formula  space group  case  theory  result
ordered In0.5Al0.5As0.5Sb0.5  #25  P = 2 GPa  r²SCAN  V/N 28 Å^3/atom
SrFe2F6  #162  -  PBEsol+DMFT  largest persistent d-electron local moment in the paramagnet 3.920 Bohr magnetons; largest unscreened (instantaneous) d-shell local moment 3.930 Bohr magnetons
Y3Sc2AlN6  #65  -  HSE  calculated band gap 1.3 eV
Rb4SeSO6  #156  -  r²SCAN  effective mass of electrons 2.30 m_e